Simulation summary

compound & symmetry & case & method & remark & electron affinity [eV] \\
\hline
(100) ordered InP$_{0.4}$As$_{0.6}$ surface & C2 & film thickness 4.7 Å & HISS & - & 4.19 \\
ordered InTe$_{0.5}$S$_{0.5}$ & - & Vac$_{Te}^{×}$ defect in a sheet, 36 atoms per supercell & PBEsol & doubtful & 4.90 \\
Hf2Ti2SnS10 & - & sheet & HISS & - & 5.43 \\
(11$\bar{2}$0) CsRbY$_{2}$Se$_{4}$ surface & P$\bar{6}$m2 & film thickness 8.4 Å & mBEEF & - & 1.93 \\
(110) MgZrNi$_{2}$Bi$_{2}$ surface & I$\bar{4}$2d & film thickness 8.7 Å & HSE06 & - & 3.68 \\
(100) ordered Cs$_{0.2}$Rb$_{0.8}$I surface & Immm & film thickness 7.8 Å & PBEsol & - & 1.82 \\
Zn2SiF8 & C2/m & (100) surface, 8.7 Å film & r2SCAN & - & 3.72 \\
(11$\bar{2}$0) ordered In$_{0.5}$Ga$_{0.5}$O surface & R$\bar{3}$m & film thickness 9.0 Å & r2SCAN+D3(BJ)-ATM & - & 4.21 \\
In5P2AsSb2 & Imm2 & (100) surface, 4.4 Å film & r2SCAN & - & 3.57 \\
(001) perovskite ScCrO$_{3}$ surface & - & film thickness 7.5 Å & HISS & not the ground state & 2.67 \\
(100) Hg$_{3}$STe$_{2}$ surface & Cmc2$_{1}$ & film thickness 13.4 Å & HSE06 & - & 4.42 \\
Cu2ZnSiS3Te & Cm & (010) surface, 11.3 Å film & PBEsol & - & 4.02 \\
SrO4Cl2 & Ccce & sheet, 1 layer & HSEsol & - & 0.99 \\
ZrGeSeTe$_{3}$ & Cmc2$_{1}$ & nanosheet, layer number N = 1 & HISS+SOC & - & 3.65 \\
(11$\bar{2}$0) CaNiO$_{3}$ surface & R$\bar{3}$c & film thickness 5.3 Å & r2SCAN & - & 5.80 \\
HfO$_{2}$ & - & slab model of the (100) surface, ≈7-Å-thick layer & WC & - & 2.08 \\
BaAu2Si & I41/amd & (110) surface, 3.8 Å film & HSE06 & - & 3.10 \\
InP & - & slab model of the (100) surface, t ≈ 14 Å, outermost P atoms replaced with As & HSE06 & - & 3.76 \\
Ag2SnSe3 & Imm2 & (010) surface, 6.3 Å film & PBEsol & - & 5.04 \\
(010) Y$_{2}$ScAlN$_{4}$ surface & C2/m & film thickness 6.5 Å & PBEsol & doubtful: the cells may differ in a second way, such as a distortion that only some of them made, so their differences needn't come from the stated change & 1.91 \\
(110) Ca$_{2}$Ta$_{2}$O$_{7}$ surface & C2/m & film thickness 10.9 Å & HSE12+SOC & - & 1.81 \\
MnAs$_{2}$F$_{12}$ & - & nanosheet & PBEsol & - & 5.85 \\
(010) Sr$_{2}$Cu$_{2}$HfSe$_{5}$ surface & C2/m & film thickness 4.0 Å & HSE06 & - & 2.88 \\
(11$\bar{2}$0) Li$_{3}$CuCl$_{4}$ surface & R3m & film thickness 3.8 Å & r2SCAN+D3(BJ) & - & 2.18 \\